The (110) surface of SnGe2Se2Te (Cmc21) (11.4 Å film) was studied in SCAN, where its electron affinity (EA) equals 3.68 eV.

Within DFT (r2SCAN), CdSnSCl2 (#63) (remark: doubtful: it includes the strain energy of another functional's geometry) is found to have a formation energy per atom of -1.01 eV per atom.

Within rev-vdW-DF2, Ru6GaGe (#187) is found to have a volume per atom of 14.1 Å³/atom.

La5As4Bi(11-20) surface (#166) (d_slab = 4.4 Å) was studied in DFT-PBEsol, where its ionization energy equals 3.62 eV.

Within rev-vdW-DF2, PbSn4SeTe4(100) surface (#139) (d_slab = 4.4 Å) (remark: doubtful: it includes the strain energy of another functional's geometry) is found to have a surface energy of 0.31 J/m^2.

Within hybrid DFT (HSE06), VRhNi2 (P4/mmm) is found to have a DOS within ~0.4 eV of EF of 0.546 states/eV per atom.

Substitutional Cd on the Mg site in bridgmanite (magnesium metasilicate) (substituted fraction x = 1/8) was studied in r²SCAN+rVV10, where its calculated largest energy gap near the Fermi level equals 6.239 eV and its calculated E_LUMO − E_HOMO equals 6.239 eV. In the lab, undoped MgSiO3 (enstatite, Pbca) shows a band gap of 8.8 eV (300 K, normal-incidence specular reflectance).

KLiCrO4(100) surface (#82) (d_slab = 11.0 Å) was studied in HSE12s, where its calculated Eg (direct) equals 4.393 eV.

Y5NiSe4 (#87) was studied in MACE-MPA-0 (machine-learned potential), where its formation energy per atom equals -1.51 eV per atom.

Cs2KInF4 (Cm) was studied in DFT (LDA) (remark: doubtful: it includes the strain energy of another functional's geometry), where its mixing energy relative to Cs3InF4 and K3InF4 in the R3m structure equals 28.27 meV/atom.

Within rVV10, a freestanding sheet of Hf2Zr2TiSe10 (#8) (2-layer) is found to have a calculated Eg (direct) of 0.171 eV.

Substitutional Li on the Hf site in AlB2-type hafnium diboride (#191) (substituted fraction x = 1/8) was studied in DFT (LDA), where its DOS within ~0.4 eV of EF equals 0.140 states/eV per atom.

A neutral Ti-on-Nb antisite defect (site 1 of 2) in HfNb2TiO8 (#25) (simulation box of 24 atoms) was studied in DFT (r2SCAN), where its DOS within ~0.4 eV of EF equals 0.197 states/eV per atom.

Cd substituting for Al in RuCu3Al8 (Pm-3m) (1 in 32) was studied in r²SCAN+rVV10, where its DOS within ~0.4 eV of EF equals 0.363 states/eV per atom.

A freestanding sheet of Sb6SSe3Te5 (#8) (2-layer) was studied in HSE06+D3, where its calculated Eg equals 0.74 eV.

Within DFT (LDA), a neutral Fe-on-Rh antisite defect in Fe7Rh (#229) (simulation box of 32 atoms) is found to have a DOS within ~0.4 eV of EF of 1.016 states/eV per atom, a spin polarization near EF of 15.08 %, a total magnetization of the cell of 72.03 Bohr magnetons and a largest atomic spin magnetic moment of 2.467 Bohr magnetons.

Substitutional Se on the P site in Sc8P3S4O (#166) (substituted fraction x = 1/6) was studied in hybrid DFT (HSE06), where its substitution energy E_sub equals 0.29 eV.

Substitutional Zn on the In site in Sr2MgIn2 (#127) (substituted fraction x = 1/12) was studied in hybrid DFT (HSE06) (remark: doubtful), where its substitution energy E_sub equals 0.57 eV.

The (010) surface of ScHf2NiCu2Al3 (Amm2) (22.3 Å film) was studied in hybrid DFT (HSE06), where its calculated Eg equals 0.00 eV.

SrPt2In2(110) surface (#12) (d_slab = 12.1 Å) was studied in DFT (r2SCAN), where its DOS within ~0.2 eV of EF equals 0.477 states/eV per atom.

Within DFT (LDA), Ir4Pt4Cu3Ni3 (#1) is found to have a DOS within ~0.4 eV of EF of 1.289 states/eV per atom.

α-ferrous sulphate (#63) was studied in DFT (r2SCAN), where its unit-cell edge length a equals 5.266 angstrom, its lattice constant b equals 7.984 angstrom and its lattice parameter c equals 6.578 angstrom.

Within hybrid DFT (HSE06), NaLiTe(100) surface (#129) (d_slab = 11.2 Å) is found to have a calculated Eg of 2.65 eV.

A neutral Ru-on-Ir antisite defect in Hf3Ru2Ir (#123) (simulation box of 24 atoms) was studied in BLYP, where its DOS within ~0.4 eV of EF equals 0.556 states/eV per atom.